Relaxed structures from a DFT study of these cases:
- the reaction Zr(NH3)* + NH3(g) → Zr(NH3)2* at a top Zr atom (originally bonded to 6 F) on β-ZrF4(-111)
- the reaction Zr(NH3)2* + 4 F* → Zr vacancy + ZrF4(NH3)2(g) at a top Zr atom (originally bonded to 6 F) on β-ZrF4(-111)
- the reaction Zr* + 4 F* → Zr vacancy + ZrF4(g) at a top Zr atom (originally bonded to 6 F) on β-ZrF4(-111)
- the reaction Zr* + 4 F* + 2 NH3(g) → Zr vacancy + ZrF4(NH3)2(g) at a top Zr atom (originally bonded to 6 F) on β-ZrF4(-111)
- the etch reaction ZrF4(s) + 2 NH3(g) → ZrF4(NH3)2(g) of bulk ZrF4 (C2/c)
- a top Zr atom (originally bonded to 6 F) carrying 1 NH3 on β-ZrF4(-111)
- a top Zr atom (originally bonded to 6 F) carrying 2 NH3 on β-ZrF4(-111)

They can include metastable forms and reference structures, such as a clean host or a free molecule. Learned potentials proposed many of the starting structures, and made any amorphous part.

A slab (F108H6N2Zr27), relaxed in r2SCAN+rVV10 with the first 40 atoms held:
143
Lattice="12.5928 0 0 -5.6259 14.2797 0 0 0 30" pbc="T T F"
F 6.562 5.092 6
F 6.148 13.282 6.018
F -0.37 8.184 6.238
F 1.135 10.67 6.421
F 6.27 8.835 6.526
F -0.159 4.394 6.559
F 0.443 13.901 6.705
F 3.51 0.959 6.776
F 0.489 1.557 6.794
F 4.364 11.042 6.801
F -3.847 11.376 6.829
F 8.179 2.036 6.931
F 2.119 6.652 6.933
F -2.265 6.295 7.135
F 5.268 2.695 7.272
Zr 12.093 0.12 7.498
Zr 0.02 9.569 7.461
F -1.667 10.677 7.642
F 10.385 1.208 7.726
Zr 5.885 4.556 7.659
F 4.163 5.598 7.713
Zr 5.387 9.849 7.846
Zr 4.942 0.502 7.925
Zr -1.109 5.087 8.024
F 9.955 3.728 8.215
F 3.912 8.376 8.154
F -2.123 13.208 8.306
F -4.617 13.315 8.34
F 6.993 10.913 8.529
F 7.528 3.866 8.616
F 1.436 8.527 8.563
Zr -3.421 11.593 8.655
F 5.202 13.104 8.728
Zr 8.681 2.07 8.759
F 0.542 6.084 8.799
Zr 2.582 6.747 8.757
F -1.248 8.412 8.835
F 6.688 1.378 8.873
F 6.454 6.139 8.859
F 0.396 10.797 9.154
F 6.277 8.597 9.336
F -0.284 3.621 9.387
F -3.408 9.604 9.401
F 8.798 0.087 9.455
F -0.135 0.979 9.478
F 4.391 10.829 9.532
F 0.056 13.413 9.451
F 4.011 1.575 9.552
F 5.033 3.982 9.57
F 2.655 4.78 9.658
F -1.966 6.078 9.753
F 10.357 2.142 10.144
F 4.331 6.816 10.077
F 8.287 7.265 10.136
F -1.772 11.545 10.167
F 2.141 12.135 10.173
Zr -2.419 7.99 10.416
Zr 4.061 12.692 10.381
F 1.718 2.546 10.482
F -4.287 12.022 10.616
Zr 6.245 7.147 10.72
F 7.944 2.637 10.805
Zr 3.631 3.175 10.761
F 1.866 7.252 10.813
Zr 0.123 11.925 10.825
Zr -0.329 2.315 11
F -0.48 7.904 11.13
F 5.948 12.68 11.105
F 6.775 5.171 11.232
F 0.787 9.963 11.443
F 5.638 8.989 11.604
F 5.605 2.806 11.664
F -0.844 4.269 11.705
F -2.524 9.367 11.837
F -0.519 13.806 11.815
F 0.21 0.423 11.869
F 3.775 14.074 11.886
F 3.979 11.313 12.001
F 9.218 4.331 12.097
F 3.562 4.668 12.097
F -2.529 6.724 12.125
F 3.504 1.711 12.181
F 3.117 8.923 12.19
F -3.152 13.602 12.3
F 5.048 6.686 12.435
F 7.468 7.408 12.406
F 10.776 1.984 12.467
Zr 7.303 3.628 12.479
Zr 1.062 8.195 12.485
F -1.027 11.453 12.523
F 1.426 12.167 12.473
Zr 7.525 12.737 12.498
F 0.804 2.646 12.785
F 6.273 11.122 13.123
F -3.769 11.167 13.071
F -0.125 6.565 13.18
Zr -1.761 5.141 13.327
Zr 4.705 9.72 13.271
F 8.131 2.006 13.419
F 2.324 6.738 13.409
Zr 4.064 0.044 13.499
F -0.719 8.922 13.565
F 5.553 13.543 13.604
F 5.508 4.212 13.678
F 7.755 5.186 13.829
Zr 9.94 0.766 13.898
F 1.596 9.712 13.92
Zr 4.039 5.714 14.003
Zr -2.111 10.4 13.991
F 9.105 8.766 14.126
F 6.443 8.892 14.232
F 2.897 13.497 14.25
F 2.584 4.095 14.259
F -0.159 4.363 14.317
F 0.249 13.423 14.321
F 2.409 1.043 14.355
F 4.946 1.494 14.431
F 10.017 3.716 14.374
F 4.077 8.178 14.386
F -4.767 13.146 14.356
Zr 7.772 7.236 14.5
F 3.648 10.971 14.513
Zr 1.602 11.819 14.529
F -2.159 12.662 14.477
F 11.859 1.595 14.624
F 9.771 6.377 14.623
F 5.881 6.44 14.827
F -0.243 11.014 14.93
Zr 1.095 2.656 14.952
F 9.584 1.07 15.726
F -2.595 10.415 15.814
H -4.943 14.274 15.835
H 3.846 2.431 15.894
F 3.674 5.709 15.874
N 0.814 0.816 16.426
N 3.012 2.777 16.367
F 7.873 7.452 16.363
F 1.86 12.027 16.382
H 3.152 3.77 16.543
F 0.47 3.496 16.553
H -0.045 0.981 16.941
H 1.537 0.584 17.097
H 2.95 2.328 17.273

A slab (F108H6N2Zr27), relaxed in r2SCAN+rVV10 with the first 40 atoms held:
143
Lattice="12.5928 0 0 -5.6259 14.2797 0 0 0 30" pbc="T T F"
F 6.562 5.092 6
F 6.148 13.282 6.018
F -0.37 8.184 6.238
F 1.135 10.67 6.421
F 6.27 8.835 6.526
F -0.159 4.394 6.559
F 0.443 13.901 6.705
F 3.51 0.959 6.776
F 0.489 1.557 6.794
F 4.364 11.042 6.801
F -3.847 11.376 6.829
F 8.179 2.036 6.931
F 2.119 6.652 6.933
F -2.265 6.295 7.135
F 5.268 2.695 7.272
Zr 12.093 0.12 7.498
Zr 0.02 9.569 7.461
F -1.667 10.677 7.642
F 10.385 1.208 7.726
Zr 5.885 4.556 7.659
F 4.163 5.598 7.713
Zr 5.387 9.849 7.846
Zr 4.942 0.502 7.925
Zr -1.109 5.087 8.024
F 9.955 3.728 8.215
F 3.912 8.376 8.154
F -2.123 13.208 8.306
F -4.617 13.315 8.34
F 6.993 10.913 8.529
F 7.528 3.866 8.616
F 1.436 8.527 8.563
Zr -3.421 11.593 8.655
F 5.202 13.104 8.728
Zr 8.681 2.07 8.759
F 0.542 6.084 8.799
Zr 2.582 6.747 8.757
F -1.248 8.412 8.835
F 6.688 1.378 8.873
F 6.454 6.139 8.859
F 0.396 10.797 9.154
F 6.254 8.591 9.349
F -0.303 3.632 9.405
F -3.407 9.607 9.401
F 8.797 0.087 9.45
F -0.131 0.986 9.477
F 3.99 1.565 9.538
F 4.378 10.829 9.521
F 0.049 13.419 9.463
F 5.028 3.98 9.559
F 2.644 4.769 9.628
F -1.97 6.08 9.757
F 10.357 2.133 10.145
F 4.321 6.803 10.086
F 8.279 7.28 10.153
F -1.774 11.54 10.169
F 2.134 12.141 10.171
Zr -2.422 7.994 10.415
Zr 4.058 12.688 10.37
F 1.694 2.557 10.496
F -4.277 12.036 10.619
Zr 3.624 3.169 10.744
Zr 6.225 7.139 10.742
F 7.958 2.649 10.813
F 1.862 7.253 10.812
Zr 0.121 11.923 10.831
Zr -0.341 2.312 11.006
F -0.485 7.911 11.146
F 5.949 12.675 11.091
F 6.779 5.166 11.245
F 0.806 9.964 11.435
F 5.6 2.798 11.63
F 5.642 8.977 11.623
F -0.823 4.273 11.737
F -2.544 9.356 11.848
F -0.551 13.78 11.828
F 0.159 0.428 11.876
F 3.758 14.08 11.88
F 3.555 4.674 12.046
F 3.98 11.331 11.978
F -2.526 6.72 12.13
F 3.471 1.713 12.163
F 9.234 4.325 12.169
F 3.12 8.934 12.181
F -3.184 13.655 12.323
F 7.462 7.375 12.418
F 10.739 2.002 12.473
Zr 7.286 3.613 12.493
F 5.014 6.686 12.473
Zr 1.085 8.205 12.485
F -1.015 11.414 12.526
F 1.425 12.182 12.479
Zr 7.522 12.739 12.493
F 0.778 2.647 12.811
F 6.305 11.111 13.118
F -3.76 11.184 13.075
F -0.107 6.548 13.184
Zr -1.741 5.179 13.326
Zr 4.697 9.753 13.276
F 8.165 2.024 13.434
F 2.364 6.768 13.406
Zr 4.068 0.087 13.51
F -0.718 8.905 13.571
F 5.51 13.454 13.576
F 5.536 4.176 13.655
Zr 9.941 0.716 13.861
F 7.749 5.173 13.868
F 1.59 9.731 13.912
Zr 4.004 5.604 14.018
Zr -2.116 10.386 13.994
F 9.091 8.752 14.143
F 5.116 1.526 14.213
F 2.678 3.995 14.218
F 6.45 8.874 14.237
F -4.775 13.192 14.345
F 2.861 13.545 14.282
F -0.078 4.414 14.422
F 0.234 13.41 14.353
F 2.494 1.167 14.464
F 11.882 1.427 14.534
F 10.126 3.764 14.456
Zr 7.728 7.225 14.513
F 4.036 8.393 14.488
F 3.63 11.065 14.467
Zr 1.577 11.823 14.54
F -2.157 12.68 14.466
F 9.783 6.38 14.626
F 5.83 6.426 14.841
F -0.259 10.995 14.948
Zr 1.008 2.638 14.976
F 9.642 1.151 15.701
F 3.507 5.875 15.81
F -2.613 10.418 15.815
H -4.643 14.219 15.839
N 0.939 0.769 16.434
F 7.881 7.389 16.382
F 1.87 11.994 16.394
H 11.07 2.601 16.467
F 1.977 3.26 16.508
N -0.658 3.121 16.611
H -0.898 4.105 16.557
H 0.117 0.668 17.017
H 1.753 0.774 17.038
H -0.313 2.957 17.55

A slab (F108H6N2Zr27), relaxed in r2SCAN+rVV10 with the first 40 atoms held:
143
Lattice="12.5928 0 0 -5.6259 14.2797 0 0 0 30" pbc="T T F"
F 6.562 5.092 6
F 6.148 13.282 6.018
F -0.37 8.184 6.238
F 1.135 10.67 6.421
F 6.27 8.835 6.526
F -0.159 4.394 6.559
F 0.443 13.901 6.705
F 3.51 0.959 6.776
F 0.489 1.557 6.794
F 4.364 11.042 6.801
F -3.847 11.376 6.829
F 8.179 2.036 6.931
F 2.119 6.652 6.933
F -2.265 6.295 7.135
F 5.268 2.695 7.272
Zr 12.093 0.12 7.498
Zr 0.02 9.569 7.461
F -1.667 10.677 7.642
F 10.385 1.208 7.726
Zr 5.885 4.556 7.659
F 4.163 5.598 7.713
Zr 5.387 9.849 7.846
Zr 4.942 0.502 7.925
Zr -1.109 5.087 8.024
F 9.955 3.728 8.215
F 3.912 8.376 8.154
F -2.123 13.208 8.306
F -4.617 13.315 8.34
F 6.993 10.913 8.529
F 7.528 3.866 8.616
F 1.436 8.527 8.563
Zr -3.421 11.593 8.655
F 5.202 13.104 8.728
Zr 8.681 2.07 8.759
F 0.542 6.084 8.799
Zr 2.582 6.747 8.757
F -1.248 8.412 8.835
F 6.688 1.378 8.873
F 6.454 6.139 8.859
F 0.396 10.797 9.154
F 6.25 8.572 9.348
F -0.257 3.594 9.369
F -3.419 9.626 9.436
F 8.805 0.09 9.476
F -0.184 0.922 9.49
F 4.016 1.607 9.529
F 4.93 4.057 9.476
F 4.368 10.82 9.522
F 0.03 13.439 9.487
F 2.585 4.78 9.64
F -1.959 6.075 9.746
F 4.328 6.791 10.088
F 8.282 7.262 10.121
F -1.777 11.541 10.138
F 10.349 2.174 10.156
F 2.122 12.148 10.199
Zr -2.429 7.973 10.413
Zr 4.044 12.676 10.375
F 1.738 2.464 10.454
Zr 3.608 3.223 10.727
Zr 6.257 7.085 10.734
F -4.179 12.204 10.692
F 1.839 7.239 10.807
F 7.911 2.556 10.863
Zr 0.113 11.943 10.852
Zr -0.289 2.282 10.98
F -0.51 7.978 11.132
F 5.954 12.623 11.051
F 6.844 5.15 11.313
F 0.86 9.952 11.435
F 5.541 3.052 11.457
F 5.676 8.951 11.616
F -0.863 4.199 11.681
F 0.488 0.314 11.798
F -2.628 9.297 11.896
F -0.488 13.726 11.93
F 3.817 13.992 11.919
F 4.011 11.263 12.007
F 3.451 4.693 12.081
F -2.535 6.677 12.083
F 3.661 1.704 12.177
F 9.211 4.248 12.209
F 3.134 8.871 12.188
F 10.944 1.783 12.44
F 5.051 6.665 12.445
F 7.499 7.38 12.428
F -1.046 11.277 12.432
Zr 1.057 8.187 12.475
F 1.418 12.115 12.52
Zr 7.435 12.668 12.495
Zr 7.237 3.458 12.557
F 0.835 2.607 12.759
F -3.721 11.256 13.028
F -0.148 6.54 13.091
F 6.301 11.053 13.145
F 6.184 1.76 13.346
Zr -1.753 5.095 13.303
Zr 4.703 9.64 13.27
F 8.54 2.025 13.442
F 2.274 6.738 13.417
F -0.717 8.859 13.615
F 5.686 13.448 13.556
Zr 4.528 0.492 13.744
F 5.366 4.196 13.695
F 7.684 5.053 13.903
F 1.598 9.683 13.937
Zr -2.108 10.347 13.92
Zr 10.042 0.697 13.965
Zr 4.002 5.727 14.019
F -2.003 13.059 14.011
F -4.516 13.39 14.146
F -0.066 4.381 14.245
F 6.428 8.831 14.241
F 9.104 8.77 14.244
F 2.639 1.319 14.316
F 2.59 4.123 14.287
F 3.073 13.372 14.311
F 4.059 8.104 14.391
F 10.167 3.728 14.484
Zr 7.756 7.15 14.506
F 3.695 10.883 14.536
F 0.523 13.512 14.467
F 11.928 1.504 14.638
F 9.735 6.342 14.567
Zr 1.663 11.781 14.563
F -0.282 11.09 14.821
F 5.869 6.402 14.856
Zr 1.115 2.688 14.956
F 4.825 1.163 15.533
F -2.708 10.809 15.649
F 9.714 0.95 15.805
H -4.724 14.263 15.755
F 3.625 5.769 15.893
N 1.053 0.786 16.365
H 3.659 2.431 16.383
F 7.883 7.384 16.367
F 1.875 11.788 16.435
F 0.246 3.389 16.514
N 2.82 2.98 16.573
H 3.085 3.964 16.575
H 1.876 0.576 16.918
H 0.258 0.875 16.989
H 2.491 2.768 17.507

A slab (F108H6N2Zr27), relaxed in r2SCAN+rVV10 with the first 40 atoms held:
143
Lattice="12.5928 0 0 -5.6259 14.2797 0 0 0 30" pbc="T T F"
F 6.562 5.092 6
F 6.148 13.282 6.018
F -0.37 8.184 6.238
F 1.135 10.67 6.421
F 6.27 8.835 6.526
F -0.159 4.394 6.559
F 0.443 13.901 6.705
F 3.51 0.959 6.776
F 0.489 1.557 6.794
F 4.364 11.042 6.801
F -3.847 11.376 6.829
F 8.179 2.036 6.931
F 2.119 6.652 6.933
F -2.265 6.295 7.135
F 5.268 2.695 7.272
Zr 12.093 0.12 7.498
Zr 0.02 9.569 7.461
F -1.667 10.677 7.642
F 10.385 1.208 7.726
Zr 5.885 4.556 7.659
F 4.163 5.598 7.713
Zr 5.387 9.849 7.846
Zr 4.942 0.502 7.925
Zr -1.109 5.087 8.024
F 9.955 3.728 8.215
F 3.912 8.376 8.154
F -2.123 13.208 8.306
F -4.617 13.315 8.34
F 6.993 10.913 8.529
F 7.528 3.866 8.616
F 1.436 8.527 8.563
Zr -3.421 11.593 8.655
F 5.202 13.104 8.728
Zr 8.681 2.07 8.759
F 0.542 6.084 8.799
Zr 2.582 6.747 8.757
F -1.248 8.412 8.835
F 6.688 1.378 8.873
F 6.454 6.139 8.859
F 0.396 10.797 9.154
F 6.249 8.562 9.344
F -0.269 3.595 9.351
F -3.411 9.608 9.407
F 8.836 0.113 9.496
F -0.211 0.929 9.485
F 4.887 4.043 9.454
F 4.406 10.833 9.539
F 0.052 13.423 9.463
F 4.022 1.585 9.582
F 2.558 4.785 9.659
F -1.953 6.075 9.755
F 4.328 6.776 10.081
F 8.29 7.258 10.126
F 10.335 2.189 10.192
F -1.749 11.541 10.171
F 2.168 12.16 10.18
F 1.71 2.442 10.418
Zr -2.427 7.996 10.407
Zr 4.106 12.689 10.398
F -4.228 12.081 10.616
Zr 3.57 3.231 10.736
Zr 6.263 7.071 10.73
F 1.864 7.254 10.822
Zr 0.15 11.929 10.835
F 7.899 2.557 10.902
Zr -0.332 2.301 10.953
F -0.494 7.937 11.133
F 5.999 12.745 11.105
F 6.835 5.137 11.329
F 5.495 3.063 11.434
F 0.862 9.949 11.414
F 5.661 8.933 11.61
F -0.833 4.256 11.685
F 0.315 0.487 11.869
F -2.553 9.328 11.858
F -0.453 13.744 11.876
F 3.804 14.065 11.926
F 4.045 11.31 12
F 3.414 4.705 12.11
F -2.573 6.697 12.1
F 3.139 8.925 12.209
F 3.577 1.833 12.313
F 9.242 4.239 12.274
F 5.053 6.654 12.431
F 7.484 7.384 12.424
F -3.06 13.715 12.376
F 10.928 1.95 12.539
Zr 1.065 8.21 12.476
F -0.95 11.337 12.505
F 1.492 12.122 12.493
Zr -4.974 12.792 12.527
Zr 7.153 3.398 12.601
F 0.898 2.792 12.682
F -3.698 11.189 13.034
F -0.182 6.536 13.118
F 6.345 11.09 13.077
F 6.14 1.752 13.302
Zr -1.788 5.143 13.268
Zr 4.766 9.714 13.256
F 8.526 2.073 13.533
F 2.254 6.746 13.451
F 5.68 13.493 13.535
Zr 4.221 0.194 13.572
F -0.713 8.894 13.59
F 5.351 4.225 13.707
Zr 10.018 0.668 13.901
F 7.68 5.069 13.918
F 1.592 9.691 13.934
Zr 4.027 5.784 14.022
Zr -2.093 10.401 13.989
F 9.107 8.756 14.181
F 2.244 1.139 14.343
F 2.632 4.069 14.342
F 4.099 8.122 14.349
F 6.455 8.863 14.254
F 3.009 13.462 14.321
F -0.015 4.447 14.359
F -2.008 12.723 14.368
F -4.679 13.11 14.379
F 0.396 13.461 14.35
Zr 7.77 7.174 14.492
F 3.675 10.926 14.497
Zr 1.623 11.794 14.545
F -0.46 1.449 14.605
F 10.259 3.806 14.601
F 9.757 6.356 14.589
Zr 1.095 2.735 14.726
F 5.865 6.43 14.87
F -0.22 11.017 14.948
F 4.522 1.11 15.258
F 9.896 1.025 15.767
F -2.591 10.501 15.804
F 3.589 5.768 15.89
H -1.202 3.302 16.131
H 3.398 2.194 16.181
F 7.902 7.358 16.365
F 1.943 11.931 16.4
N 2.579 2.696 16.549
N -0.315 3.072 16.589
H 2.888 3.643 16.768
H -0.494 2.229 17.127
H -0.106 3.824 17.238
H 2.328 2.237 17.419
